Task: estimate the r²SCAN+rVV10 result for Sn<sub>2</sub>LaS<sub>4</sub> (#63).
Answer: Re(ε) at 633 nm 14 and imaginary part of the dielectric function at 633 nm 3.5

Q: What does r²SCAN give for In<sub>3</sub>RhSc<sub>3</sub>Si<sub>2</sub> (#189)?
A: The Re(ε) at 633 nm is 11 and the imaginary part of the dielectric function at 633 nm is 19.

Q: What does r²SCAN give for Pd2AuBi2 (Immm)?
A: The Re(ε) at 633 nm is -7.3 and the imaginary part of the dielectric function at 633 nm is 24.

Q: What does r²SCAN give for La5Ru2In (I4/mcm)?
A: The Re(ε) at 633 nm is -7.1 and the imaginary part of the dielectric function at 633 nm is 26.

Q: What does r²SCAN give for InAgPdBa (#160)?
A: The Re(ε) at 633 nm is -4.2 and the imaginary part of the dielectric function at 633 nm is 6.3.

Task: estimate the r²SCAN+rVV10 result for SnPd<sub>2</sub>BaSe<sub>4</sub> (#121).
Answer: Re(ε) at 633 nm 4.3 and imaginary part of the dielectric function at 633 nm 7.1

Task: estimate the r²SCAN result for Cu<sub>4</sub>Ho<sub>3</sub>Ge<sub>4</sub> (#71).
Answer: Re(ε) at 633 nm 6.3 and imaginary part of the dielectric function at 633 nm 18

Task: estimate the r²SCAN result for CaMnRhSi2 (I-4m2).
Answer: Re(ε) at 633 nm 0.70 and imaginary part of the dielectric function at 633 nm 18

Q: What does r²SCAN give for CoFe<sub>8</sub> (#139)?
A: The Re(ε) at 633 nm is -0.93 and the imaginary part of the dielectric function at 633 nm is 19.

Task: estimate the r²SCAN result for V<sub>2</sub>ThSi<sub>2</sub>C (#123).
Answer: Re(ε) at 633 nm 4.1 and imaginary part of the dielectric function at 633 nm 15

Q: What does r²SCAN give for ZnAg<sub>3</sub>Sr<sub>2</sub>Ge<sub>4</sub> (#115)?
A: The Re(ε) at 633 nm is -2.8 and the imaginary part of the dielectric function at 633 nm is 5.8.

Task: estimate the r²SCAN result for Zr3N2S (P63/mmc).
Answer: Re(ε) at 633 nm -16 and imaginary part of the dielectric function at 633 nm 25

Q: What does r²SCAN give for Mn<sub>2</sub>YbSi<sub>2</sub> (#139)?
A: The Re(ε) at 633 nm is 16 and the imaginary part of the dielectric function at 633 nm is 21.

Q: What does r²SCAN give for BaNiIn4 (Cmcm)?
A: The Re(ε) at 633 nm is -11 and the imaginary part of the dielectric function at 633 nm is 19.

Q: What does r²SCAN give for Ga<sub>2</sub>InAg<sub>6</sub> (#2)?
A: The Re(ε) at 633 nm is -17 and the imaginary part of the dielectric function at 633 nm is 19.

Task: estimate the r²SCAN result for Y2C2Te (C2/c).
Answer: Re(ε) at 633 nm 3.9 and imaginary part of the dielectric function at 633 nm 4.3

Q: What does r²SCAN+rVV10 give for Ca5Au2Sb5 (C2/m)?
A: The Re(ε) at 633 nm is 9.8 and the imaginary part of the dielectric function at 633 nm is 12.

Task: estimate the r²SCAN result for YCoRh2C (P4/mmm).
Answer: Re(ε) at 633 nm 6.0 and imaginary part of the dielectric function at 633 nm 21

Task: estimate the r²SCAN result for GaZnRuNi (#47).
Answer: Re(ε) at 633 nm 0.14 and imaginary part of the dielectric function at 633 nm 20

Task: estimate the r²SCAN result for CuZrHf (#63).
Answer: Re(ε) at 633 nm 0.19 and imaginary part of the dielectric function at 633 nm 21

Task: estimate the r²SCAN result for ordered Hf<sub>0.5</sub>Zr<sub>0.5</sub>Pd<sub>3</sub> (#194).
Answer: Re(ε) at 633 nm 28 and imaginary part of the dielectric function at 633 nm 27

Task: estimate the r²SCAN result for Cu<sub>4</sub>MgSb (#216).
Answer: Re(ε) at 633 nm -13 and imaginary part of the dielectric function at 633 nm 23

Task: estimate the r²SCAN result for Ni3InSnS2 (R-3m).
Answer: Re(ε) at 633 nm 0.93 and imaginary part of the dielectric function at 633 nm 14

Task: estimate the r²SCAN result for Sn<sub>3</sub>Ti<sub>5</sub>P (#193).
Answer: Re(ε) at 633 nm -0.68 and imaginary part of the dielectric function at 633 nm 18